crystal & symmetry & functional & result & expt. \\
\hline
cubic CdIr₂Se₄ & Fd-3m & hybrid DFT (HSE06) & theoretical E_gap 1.64 eV & - \\
RbYTeSe & R3m & DFT (r2SCAN) & enthalpy of formation -1.83 eV atom⁻¹ & - \\
trigonal TiNb₂Se₆ & P-3m1 & r2SCAN+rVV10 & density 5.88 g/cm3; formation energy ΔEcp relative to the most competing phases 1 meV atom⁻¹; cohesive energy 4.96 eV atom⁻¹; electronic density of states at the Fermi level N(EF) 0.32 per eV per atom & - \\
rhombohedral Rh₇Ga₂As₃ & R-3m & r2SCAN+rVV10 & net magnetization 0.00 Bohr magnetons per atom & - \\
monoclinic LaZr₃N₅ & P2/m & hybrid DFT (HSE06) & theoretical E_gap 0.37 eV & - \\
rhombohedral Li₂Mg₂GeTe & R-3m & r2SCAN+rVV10 & net magnetization 0.00 Bohr magnetons per atom & - \\
monoclinic K₅InMo₄O₁₆ & C2/c & DFT (r2SCAN) & B0 42 GPa & - \\
KSiIO6 & P312 & r2SCAN+rVV10 & net magnetization 0.00 Bohr magnetons per atom & - \\
tetragonal TmYBi₂ & I4₁/amd & DFT (r2SCAN) & density 9.08 g/cm3; formation energy ΔEcp relative to the most competing phases 2 meV atom⁻¹; electronic density of states at the Fermi level N(EF) 0.11 per eV per atom & - \\
rhombohedral KBa₆CaBi₃Te₃ & R3 & r2SCAN+rVV10 & density 5.53 g/cm3; cohesive energy 3.75 eV atom⁻¹ & - \\
orthorhombic CuSO₃F & Pbca & HSE06+D3 & net magnetization 0.00 Bohr magnetons per atom & - \\
orthorhombic BaAg₂SiSe₄ & I222 & hybrid DFT (HSE06) & theoretical E_gap 1.22 eV & BaAg2SiSe4 (tetragonal, I-42m): band gap 1.83 eV \\